Simulation summary

Q: What does ωB97X-D3(BJ) give for the gas-phase protolysis MoOCl4 + CH3CH2OH → MoO(CH3CH2O)Cl3 + HCl?
A: The newly formed Mo–O bond distance in product 1 is 1.82 Å, the Mayer bond order between the newly bonded Mo and O atoms in the first product is 1.13, the net atomic charge of Mo in the first product by Hirshfeld partitioning is 0.85 e, the length of the newly formed H–Cl bond in the second product is 1.28 Å and the H–Cl Mayer bond order in the second product (new bond) is 0.99.